{"compound": "MgO", "space_group": "Fm-3m", "system": "Sc on Mg's site, in its lowest form at each charge", "method": "DD-r²SCAN", "remark": "not checked against measurements", "relaxation volume in charge state +1 with the Fermi level at the valence band maximum [Å3]": 4.7, "relaxation volume ΔV_rel of the +1 charge state, Fermi energy at the conduction band edge [Å3]": 15.0, "rate of change of the formation energy with equibiaxial tensile strain in (001), charge +1, Fermi level at the top of the valence band [meV/%]": -74, "formation energy change per unit tensile strain under [110] uniaxial stress, q = +1, EF at the valence band maximum [meV/%]": -35}
{"compound": "Si", "system": "O–Al complex (O_i–Al_Si), lowest-energy configuration for each charge state", "method": "DD-r²SCAN", "relaxation volume in charge state -1 with the Fermi level at the valence band maximum [Å3]": 16.1, "relaxation volume ΔV_rel of the -1 charge state, Fermi energy at the conduction band edge [Å3]": 18.9, "min. slope of formation energy vs. (001) biaxial tensile strain across orientational variants of the defect, q = -1, EF = VBM [meV/%]": -127, "(dE_f/dε_∥)_max over orientations, (001) biaxial strain, tension positive, q = -1, EF = E_VBM [meV/%]": -125, "minimum ∂E_form/∂ε over orientations, uniaxial tension along [110] with lateral relaxation, charge state -1, Fermi level at Ev [meV/%]": -104, "formation energy change per unit tensile strain under [110] uniaxial stress, highest value over orientations, q = -1, EF at the valence band maximum [meV/%]": -14}